1. α-cristobalite SiO₂(101) containing 4.9 Si–H bonds per nm², surface Si atom (bonded to 3 O, and to O of the adsorbate; 0.5 Å below the adsorbate-free surface's top heavy atom) beside reacted acetic acid (turned into C2H5O2 (with H from the slab, on Si)), coverage 0.61 per nm²: r2SCAN on r2SCAN+rVV10 geometries (remark: other products may be lower) net Bader charge of the silicon atom in the ground state 3.23 e, Q_Bader of Si (final state, incl. core-hole charge) 3.49 e